Formula & System & Theory & Remark & Result \\
\hline
gas-phase reaction Ti(nPr)Cl3 → TiHCl3 + propene & - & ωB97M-V//PBE0-D3(BJ) & not checked against measurements; the saddle lies below the separated products & single-step enthalpy barrier at 298 K 123.0 kJ mol⁻¹; activation Gibbs energy ΔG‡ at 298 K and 1 bar for a single step 126 kJ mol⁻¹; activation Gibbs energy ΔG‡ at 500 K and 1 bar for a single step 127 kJ mol⁻¹; activation Gibbs energy ΔG‡ at 700 K and 1 bar for a single step 128 kJ mol⁻¹ \\
gas-phase ligand exchange between ZrF₄ and Si₂H₆ to form ZrHF₃ and SiH₃SiH₂F & - & r²SCAN-D4//ωB97X-D3(BJ) & not checked against measurements; the saddle lies below the separated products & enthalpy of activation at 298 K (singlet pathway, from separated reactants) 88.8 kJ mol⁻¹ \\
the gas-phase reaction SiF4 + H2S → SiF3(SH) + HF & - & PBE0-D3(BJ) & not checked against measurements; the barrier from the reactants' complex may be much higher & one-step enthalpic barrier at 298 K, measured from the isolated reactants 150.0 kJ mol⁻¹; ΔS_act at 298 K, 1 bar (one step, reactants at infinite separation) -134 J/(mol K) \\
the gas-phase reaction HfCl4 + Si(OH)(OSiH3)3 → Hf(OH)Cl3 + SiCl(OSiH3)3 & second reactant: a molecular model of a lone silanol; surface modeled: silica & r²SCAN-D4//ωB97X-D3(BJ) & not checked against measurements; the saddle lies below the separated products; another of the model's groups binds in the highest saddle, which may lie too low & enthalpy of activation at 298 K (singlet pathway, from separated reactants) 19.1 kJ mol⁻¹ \\
gas-phase reaction SnH3(NCO) → SnH2 + HNCO & - & CCSD(T)//PBE0-D3(BJ) & not checked against measurements & single-step enthalpy barrier at 298 K 216.1 kJ mol⁻¹ \\
the gas-phase reaction Cu(dmap)2 → Cu(CH3N(CH2)CH2CH(CH3)O) + Hdmap & Hdmap: 1-dimethylamino-2-propanol, dmap: 1-dimethylamino-2-propoxide & optB88-vdW//PBE0-D3(BJ) & the same calculation in ωB97M-V missed its lab check on main-group barriers; the saddle lies below the separated products & single-step activation enthalpy at 298 K 167.6 kJ mol⁻¹ \\
gas-phase reaction Si(CH3)3(NHSi(CH3)3) + Si(NH2)4 → Si(CH3)3(NHSi(NH2)3) + Si(CH3)3(NH2) & second reactant: a molecular model of an amino group; surface modeled: silicon nitride & PBE0-D3(BJ)//ωB97X-D3(BJ) & not checked against measurements & enthalpy of activation at 298 K (singlet pathway, from separated reactants) 147.9 kJ mol⁻¹ \\
gas-phase reaction InH2(NEtMe) → InH3 + MeN=CHMe & - & ωB97M(2)//PBE0-D3(BJ) & not checked against measurements & single-step enthalpy barrier at 298 K 130.7 kJ mol⁻¹ \\
gas-phase reaction SbH2(NEtMe) → SbH3 + MeN=CHMe & - & CCSD(T)//PBE0-D3(BJ) & not checked against measurements & single-step enthalpy barrier at 298 K 263.3 kJ mol⁻¹ \\
gas-phase reaction Hf(CH3)2Cp2 + cyclo[OSiH2OSiH2] → Hf(OSiH2OSiH2CH3)(CH3)Cp2 & second reactant: a molecular model of a siloxane ring of two Si; surface modeled: silica & r²SCAN-D4//ωB97X-D3(BJ) & not checked against measurements & enthalpy of activation at 298 K (singlet pathway, from separated reactants) 8.8 kJ mol⁻¹ \\
gas-phase oxidative-addition pathway from Pt(CH₃)₂(CO)₂ + SiH₄ to PtH(SiH₃)(CH₃)₂(CO)₂ & - & ωB97M-V//ωB97X-D3(BJ) & this method missed its lab check on activation energies & enthalpy of activation at 298 K (singlet pathway, from separated reactants) 83.1 kJ mol⁻¹ \\
gas-phase reaction SbH2(OiPr) → SbH2(OH) + propene & - & PBE0-D3(BJ) & not checked against measurements & single-step enthalpy barrier at 298 K 239.3 kJ mol⁻¹; entropy change from reactants to transition state at 298 K and 1 bar, one step 9 J/(mol K) \\
gas-phase reaction NbCl5 + H2O → NbCl4(OH) + HCl & - & r²SCAN-D4//PBE0-D3(BJ) & not checked against measurements; the barrier from the reactants' complex may be much higher & one-step enthalpic barrier at 298 K, measured from the isolated reactants 2.5 kJ mol⁻¹ \\
formation of W(CH₃O)(OH)Cl₂ from WO₂Cl₂ and CH₄ via gas-phase addition & - & r²SCAN-D4//ωB97X-D3(BJ) & not checked against measurements; strong spin-orbit coupling is left out & enthalpy of activation at 298 K (singlet pathway, from separated reactants) 365.8 kJ mol⁻¹ \\
gas-phase conversion of ZrCl₄ to Zr(CH₃O)Cl₃ via protonolysis by CH₃OH with release of HCl & - & CCSD(T)//ωB97X-D3(BJ) & the same calculation in ωB97M-V missed its lab check on activation energies; its basis overbinds saddles with such heavy atoms, so the barrier is probably too low & enthalpy of activation at 298 K (singlet pathway, from separated reactants) -2.9 kJ mol⁻¹ \\
gas-phase conversion of AlH(CH₃)₂ to Al(CH₃)₂(OOH) via protonolysis by H₂O₂ with release of H₂ & - & PBE0-D3(BJ)//ωB97X-D3(BJ) & the same calculation in ωB97M-V missed its lab check on activation energies & enthalpy of activation at 298 K (singlet pathway, from separated reactants) -30.4 kJ mol⁻¹ \\
gas-phase oxidative-addition pathway from RhCl(PF₃) + SiH₂Cl₂ to Rh(SiH₂Cl)Cl₂(PF₃) & - & r²SCAN-D4//ωB97X-D3(BJ) & the same calculation in ωB97M-V missed its lab check on activation energies & activation enthalpy ΔH‡ at 298 K for the triplet pathway from isolated reactants -3.3 kJ mol⁻¹ \\
gas-phase reaction Hf(NMe2)3(OEt) → HfH(NMe2)3 + MeCHO & - & ωB97M(2)//PBE0-D3(BJ) & not checked against measurements; the saddle lies below the separated products; a lower saddle may have been missed & single-step enthalpy barrier at 298 K 205.1 kJ mol⁻¹ \\
gas-phase reaction HCl + SiH(OSiH3)3 → H2 + SiCl(OSiH3)3 & second reactant: a molecular model of a hydride; surface modeled: silica & PW6B95-D3(BJ)//ωB97X-D3(BJ) & not checked against measurements & enthalpy of activation at 298 K (singlet pathway, from separated reactants) 123.3 kJ mol⁻¹ \\
the gas-phase ligand exchange WCl6 + Al(C2H5)3 → W(C2H5)Cl5 + Al(C2H5)2Cl & - & ωB97M-V//ωB97X-D3(BJ) & not checked against measurements & enthalpy of activation at 298 K (singlet pathway, from separated reactants) 53.4 kJ mol⁻¹ \\
gas-phase reaction ZnH(OMe) → Zn + MeOH & - & ωB97M-V//PBE0-D3(BJ) & not checked against measurements & single-step enthalpy barrier at 298 K 266.0 kJ mol⁻¹; activation Gibbs energy ΔG‡ at 298 K and 1 bar for a single step 262 kJ mol⁻¹; activation Gibbs energy ΔG‡ at 500 K and 1 bar for a single step 259 kJ mol⁻¹; activation Gibbs energy ΔG‡ at 700 K and 1 bar for a single step 257 kJ mol⁻¹ \\
the gas-phase reaction Mo(EtCp)(CO)2(NO) + NH3 → Mo(NH2)(CO)2(NO) + EtCpH & - & PBE0-D3(BJ) & not checked against measurements; the saddle lies below the separated products; the barrier from the reactants' complex may be much higher & one-step enthalpic barrier at 298 K, measured from the isolated reactants 156.0 kJ mol⁻¹; ΔS_act at 298 K, 1 bar (one step, reactants at infinite separation) -150 J/(mol K) \\
the gas-phase reaction Zr(NEtMe)4 + H2S → Zr(NEtMe)3(SH) + HNEtMe & - & r²SCAN-D4//PBE0-D3(BJ) & not checked against measurements; the barrier from the reactants' complex may be much higher & one-step enthalpic barrier at 298 K, measured from the isolated reactants -11.4 kJ mol⁻¹ \\
reaction of YCl₃ with Si₂H₆ to form Y(SiH₃)Cl₂ and SiH₃Cl in the gas phase & - & PW6B95-D3(BJ)//ωB97X-D3(BJ) & not checked against measurements; the saddle lies below the separated products & enthalpy of activation at 298 K (singlet pathway, from separated reactants) 88.8 kJ mol⁻¹ \\
gas-phase reaction Hf(MeCp)2(CH3)2 + Si(NH2)4 → Hf(NHSi(NH2)3)(MeCp)(CH3)2 + MeCpH & second reactant: a molecular model of an amino group; surface modeled: silicon nitride; MeCpH: 1-methylcyclopentadiene & ωB97M-V//ωB97X-D3(BJ) & not checked against measurements; another of the model's groups binds in the highest saddle, which may lie too low & enthalpy of activation at 298 K (singlet pathway, from separated reactants) 97.3 kJ mol⁻¹ \\
the gas-phase reaction HfCpCl3 + Si(OH)3(Si(OH)3) → Hf(Si(OH)3)CpCl2 + SiCl(OH)3 & second reactant: a molecular model of an oxygen vacancy, which is an Si-Si bond; surface modeled: silica & r²SCAN-D4//ωB97X-D3(BJ) & not checked against measurements; the saddle lies below the separated products; another of the model's groups binds in the highest saddle, which may lie too low; a far lower saddle may exist & enthalpy of activation at 298 K (singlet pathway, from separated reactants) 41.7 kJ mol⁻¹ \\
gas-phase reaction Al(CH3CH(CH3)O)Cl2 → Al(CH3)Cl2 + CH3CHO & - & CCSD(T)//PBE0-D3(BJ) & the same calculation in ωB97M-V missed its lab check on main-group barriers; the saddle lies below the separated products & single-step activation enthalpy at 298 K 150.5 kJ mol⁻¹ \\
the gas-phase reaction ZnMeEt → ZnHMe + C2H4 & - & r²SCAN-D4//PBE0-D3(BJ) & not checked against measurements & single-step enthalpy barrier at 298 K 175.3 kJ mol⁻¹ \\
gas-phase silylation Ru(C2H5)Cp(CO)2 + Si2H6 → Ru(SiH3)Cp(CO)2 + SiH3CH2CH3 & - & PBE0-D3(BJ)//ωB97X-D3(BJ) & not checked against measurements; part of the path wasn't followed, so the barrier may be higher & enthalpy of activation at 298 K (singlet pathway, from separated reactants) 164.4 kJ mol⁻¹ \\
gas-phase reaction Hhfac → CF3CCC(CF3)O + H2O & Hhfac: hexafluoroacetylacetone (enol), hfac: hexafluoroacetylacetonate & ωB97M(2)//PBE0-D3(BJ) & the same calculation in ωB97M-V missed its lab check on main-group barriers & single-step activation enthalpy at 298 K 353.4 kJ mol⁻¹ \\
the gas-phase reaction Sn(OEt)4 + HF → SnF(OEt)3 + EtOH & - & ωB97M-V//PBE0-D3(BJ) & not checked against measurements; the saddle lies below the separated products; the reactants first form a complex; the barrier from the reactants' complex may be much higher & one-step enthalpic barrier at 298 K, measured from the isolated reactants -35.9 kJ mol⁻¹; Gibbs free energy of activation at 298 K and 1 bar (one step, relative to separated reactants) 9 kJ mol⁻¹; Gibbs free energy of activation at 500 K and 1 bar (one step, relative to separated reactants) 39 kJ mol⁻¹; Gibbs free energy of activation at 700 K and 1 bar (one step, relative to separated reactants) 69 kJ mol⁻¹ \\
the gas-phase insertion BCl3 + SiCl2 → BCl2SiCl3 & - & PW6B95-D3(BJ)//ωB97X-D3(BJ) & the same calculation in ωB97M-V missed its lab check on activation energies & enthalpy of activation at 298 K (singlet pathway, from separated reactants) -0.1 kJ mol⁻¹ \\